Computed values

AM05 gives Zr3Ti5Si8 in Pm a DOS within ~0.4 eV of E_F of 0.390 states/eV per atom.
PBEsol gives HfMn2Ni9 in I4/mmm (I4/mmm order with 67% unlike pairs) a DOS within ~0.4 eV of E_F of 0.959 states/eV per atom, a spin polarization near the Fermi level of 14.52 %, an arithmetic mean of the Voigt and Reuss shear moduli of 98.53 GPa, a Hill-averaged Young's modulus of 254.5 GPa, an ω_max(Γ) of the simulation cell of 303.8 cm^-1 and a highest spin moment of any atom of 3.163 Bohr magnetons.
LDA predicts that Sn4SSe6Te in P3m1 (+3% uniaxial strain parallel to [11-20]) has a DOS within ~0.4 eV of E_F of 0.172 states/eV per atom.
PBEsol gives La4AgS7 in C2/m (+1.2% biaxial strain in the (010) plane) (remark: doubtful: a missing or small moment may come from starting with too little spin, or none) a DOS within ~0.4 eV of E_F of 0.059 states/eV per atom.
LDA gives Sr2Au10AlGa in P-4m2 a DOS within ~0.4 eV of E_F of 0.334 states/eV per atom.
AM05 gives WRuIr2O8 in Cmm2 (+3% uniaxial strain parallel to [100]) a DOS within ~0.4 eV of E_F of 0.517 states/eV per atom.
PBEsol gives Hf4CAs in I41md a DOS within ~0.4 eV of E_F of 0.442 states/eV per atom.
HSE06 gives FePd5Sb in P4/mmm (-2.25% uniaxial strain parallel to [110]) a DOS within ~0.4 eV of E_F of 0.209 states/eV per atom and a highest spin moment of any atom of 3.927 Bohr magnetons.
HSE12s predicts that Ti4NbW3Cu4 in P-1 has a DOS within ~0.4 eV of E_F of 0.524 states/eV per atom.
r2SCAN predicts that PdPb in Pnma has a DOS within ~0.4 eV of E_F of 0.354 states/eV per atom.
r2SCAN predicts that MgTiRh4Zn2 in I-4m2 has a DOS within ~0.4 eV of E_F of 0.382 states/eV per atom and a total energy with respect to the P4/mmm configuration with 100% unlike-atom pairs of 12.76 meV atom⁻¹.
mBEEF predicts that MoNbS4 in Pmmn has a DOS within ~0.4 eV of E_F of 0.474 states/eV per atom.
WC predicts that Pd3Pt3Si8 in P2/m has a DOS within ~0.4 eV of E_F of 0.337 states/eV per atom.
r2SCAN predicts that Ru2Co4PtGeSi4 in I4mm has a DOS within ~0.4 eV of E_F of 0.415 states/eV per atom, a spin polarization near the Fermi level of 3.30 % and a highest spin moment of any atom of 0.943 Bohr magnetons.
r2SCAN gives TaNbAu6Zn4 in P4/mmm a DOS within ~0.4 eV of E_F of 0.385 states/eV per atom.
PBEsol predicts that Ta2NiSi3 in Fmmm has a DOS within ~0.4 eV of E_F of 0.487 states/eV per atom.
optB88-vdW gives PdNi7Ge4 in P-3m1 a DOS within ~0.4 eV of E_F of 0.533 states/eV per atom.
LDA gives Ti2V2SSe7 in P3m1 a DOS within ~0.4 eV of E_F of 0.546 states/eV per atom, a spin polarization near the Fermi level of -12.39 % and a highest spin moment of any atom of 0.774 Bohr magnetons.
r2SCAN predicts that Ti5Al11 in P4mm (+2.4% uniaxial strain parallel to [110]) has a DOS within ~0.4 eV of E_F of 0.444 states/eV per atom, a total energy per atom referenced to zero strain of 5.639 meV atom⁻¹ and a longitudinal stress in uniaxial tension (+) or compression (−) of 4.851 GPa.
r2SCAN predicts that TiNbRh2Cu in Ama2 (keeping the TiNbCo2Cu lattice) has a DOS within ~0.4 eV of E_F of 0.663 states/eV per atom.
PBEsol gives Sc3BiN2 in P63/mmc (keeping the Sc3InN2 lattice) a DOS within ~0.4 eV of E_F of 0.370 states/eV per atom.
r2SCAN predicts that TaWMo2Co12 in P-6m2 (biaxially strained by -1% in the (0001) plane) has a DOS within ~0.4 eV of E_F of 0.642 states/eV per atom, a spin polarization near the Fermi level of -7.65 %, a highest spin moment of any atom of 0.742 Bohr magnetons, a total energy per atom referenced to zero strain of 4.533 meV atom⁻¹ and a ⟨σ_∥⟩ (tension positive) of -6.127 GPa.
HSE06 predicts that WVSi4C6 in P3m1 has a DOS within ~0.4 eV of E_F of 0.205 states/eV per atom.
PBEsol gives Ti2Fe in Fd-3m a DOS within ~0.4 eV of E_F of 1.149 states/eV per atom.
LDA gives TiPdGe in Pnma (pressure: 20 GPa) a DOS within ~0.4 eV of E_F of 0.409 states/eV per atom.
BEEF-vdW predicts that FeZn2 in I4/mmm (uud spin arrangement) has a DOS within ~0.4 eV of E_F of 0.657 states/eV per atom, a spin polarization near the Fermi level of -11.60 %, a highest spin moment of any atom of 2.426 Bohr magnetons and a total energy with respect to the ferromagnetically initialised state of 198.6 meV per Fe atom.
PBEsol gives YSn3 in P4/mmm a DOS within ~0.4 eV of E_F of 0.504 states/eV per atom and an ω_max(Γ) of the simulation cell of 153.2 cm^-1.
PBEsol gives As4Al2NSb5 in Pm (keeping the In4Al2NSb5 lattice) a DOS within ~0.4 eV of E_F of 0.364 states/eV per atom.
HSE06 gives CaCu2O3 in Pmmn (-3% uniaxial strain along [100]) a DOS within ~0.4 eV of E_F of 0.200 states/eV per atom, a total energy per atom referenced to zero strain of 6.027 meV atom⁻¹ and a longitudinal stress in uniaxial tension (+) or compression (−) of -5.014 GPa.
SOGGA gives W2MnPtNi2 in P4mm ((100) in-plane biaxial strain of +1.6%, no out-of-plane cell relaxation) a DOS within ~0.4 eV of E_F of 0.918 states/eV per atom and a highest spin moment of any atom of 2.839 Bohr magnetons.
vdW-DF2 gives Ru2CoNiAl4 in I-4m2 a DOS within ~0.4 eV of E_F of 0.508 states/eV per atom and a total energy with respect to the P4/mmm configuration with 100% unlike-atom pairs of 14.07 meV atom⁻¹.
PBEsol predicts that TiWAl10 in P312 (+1.5% biaxial strain in the (0001) plane) has a DOS within ~0.4 eV of E_F of 0.507 states/eV per atom, a spin polarization near the Fermi level of -3.61 %, a total energy per atom referenced to zero strain of 5.002 meV atom⁻¹ and a ⟨σ_∥⟩ (tension positive) of 3.189 GPa.